We ran r2SCAN on ZrGa2In (space group P4/mmm, No. 123) (remark: doubtful) and found that its average Fermi velocity is 6.983 10⁵ m/s.
We ran WC on MoCd4 (space group Im-3m, No. 229) (on the lattice of MoIn4) and found that its lowest q = 0 optical phonon frequency ν_opt (minus sign if imaginary) is -44.44 cm-1.
When Zr4LiZn3 (space group P4/mmm, No. 123) is calculated with PBEsol, the electrical resistivity at 300 K is 68.7 μΩ·cm.
We ran r2SCAN on Ba2RuRhSi2 (space group P-4m2) (remark: doubtful: it relaxed to a cell whose proportions differ from the given one's by over 8%) and found that its lowest q = 0 optical phonon frequency ν_opt (minus sign if imaginary) is 62.05 cm-1.
When CdZn3S3Se (space group R3m, No. 160) is calculated with PBEsol, the volume is 21.3 Å^3/atom.
When Au2AgPd3In2 (space group C222) is calculated with r2SCAN (remark: without LO-TO splitting), the highest phonon wavenumber at q = 0 (without LO–TO splitting) is 176 cm-1.
We ran r2SCAN on NbMnRuIr (space group F-43m, No. 216) and found that its mean density of states in a window of roughly ±0.2 eV centred on EF is 0.178 states/eV per atom, its average Fermi velocity is 5.105 10⁵ m/s, its DOS spin polarization near EF is -2.98 % and its maximum spin magnetic moment on a single atom is 4.046 μ_B.
We ran PBEsol on RbNaZn2P2 (space group P-3m1, No. 164) and found that its elastic stiffness constant C13 is 12.98 GPa, its elastic stiffness constant C33 is 45.74 GPa, its elastic stiffness constant C44 is 18.10 GPa, its Poisson's ratio (Voigt–Reuss–Hill average) is 0.219, its polycrystalline P-wave velocity is 4.668 km s⁻¹ and its polycrystalline shear wave velocity is 2.799 km s⁻¹.
When Nb6TaZn (space group I4/mmm) is calculated with PET-OMat-S (machine-learned potential), the shear modulus (VRH average) is 17.38 GPa, the VRH-averaged elastic modulus E is 50.25 GPa, the elastic stiffness constant C11 is 186.3 GPa, the elastic stiffness constant C12 is 144.4 GPa, the elastic stiffness constant C13 is 135.5 GPa and the elastic stiffness constant C33 is 184.7 GPa.
When V2Co3Al (space group P4/mmm, No. 123) is calculated with PBEsol+DMFT, the highest long-lived on-site d-electron moment in the paramagnetic (PM) phase is 0.884 μ_B, the largest instantaneous d-electron local moment is 1.911 μ_B and the quasiparticle mass enhancement factor m*/mb is 2.045.
We ran RS-DDH on Fr2PdH6 (space group Fm-3m) and found that its theoretical bandgap energy is 5.81 eV.
We ran HSE06 on Al4PNSb2 (space group P-4m2) and found that its bulk modulus B0 is 80 GPa.
We ran rVV10 on Tl4BiSb3 (space group I4/mmm, No. 139) (on the lattice of In4BiSb3) and found that its mean density of states in a window of roughly ±0.2 eV centred on EF is 0.505 states/eV per atom.
When Ca2PdNiZn (space group Imm2, No. 44) (at 20 GPa) is calculated with r2SCAN, the lowest q = 0 optical phonon frequency ν_opt (minus sign if imaginary) is 113.9 cm-1.
When SrCu3SO3 (space group Pm, No. 6) is calculated with r2SCAN (remark: doubtful), the theoretical bandgap energy is 0.00 eV.
We ran GAM on AlHBr (space group Immm, No. 71) (remark: doubtful: it relaxed to a cell whose proportions differ from the given one's by over 8%) and found that its volume is 31.2 Å^3/atom.